Crystal  Symmetry  System  Functional  Remark  Cell spin magnetic moment [μ_B]  Maximum spin magnetic moment on a single atom [μ_B]
Ga3Al3P4As2  P3m1  neutral Ga vacancy (site 1 of 3), 48-atom cell  TASK  doubtful: the moment doesn't fit the electron count, so bands are partly filled on this k-mesh  1.222  0.327
CuC4N2H4Cl2  -  neutral chlorine vacancy in a sheet, 26-atom simulation cell  r²SCAN+rVV10  -  1  0.356
BaSrSi  F-43m  neutral silicon vacancy, 24-atom simulation cell  LDA  -  0.000  0.000
CoZnSnO4  Imma  neutral zinc vacancy, 28-atom simulation cell  r2SCAN  -  14  2.849